CeBr3 (P63/m): calculated and measured properties

Formation energy
- measured: -891.4 kJ/mol, or -2.31 eV/atom (formation enthalpy, 298 K)
- measured: -887 kJ/mol, or -2.298 eV/atom (formation enthalpy, hexagonal, 298 K)
- measured: -882.82 kJ/mol, or -2.2875 eV/atom (formation enthalpy, 298.15 K)
- calculated, DFT (r2SCAN): -2.204 eV/atom
- calculated, r2SCAN+U: -2.246 eV/atom